Calculated properties

Ge₂BiSbTe₅ (Cm, monoclinic)
functional: PBEsol
average nearest-neighbor distance around Bi (CN = 6): 3.081 Å
average nearest-neighbor distance around Sb (CN = 6): 3.045 Å